First-principles data

The (111) facet of Cs2TeCl6 (cesium tellurium chloride) (space group Fm-3m, #225) (5.8 Å film) was studied in PET-MAD-S 1.6 (machine-learned potential), where its surface formation energy equals 0.09 J/m2. Within PBE, the Zr2OsCu(110) surface (space group P4/mmm, #123) (6.9 Å film) is found to have a surface formation energy of 1.61 J/m2. the WCo(11-20) surface (space group P-6m2, #187) (6.7 Å film) was studied in r2SCAN (remark: doubtful: it includes the strain energy of another functional's geometry), where its surface formation energy equals 2.74 J/m2. Within PET-OMat-S (machine-learned potential), the ZrTiSi2(100) surface (space group Pmn2_1, #31) (7.5 Å film) is found to have a surface formation energy of 1.81 J/m2.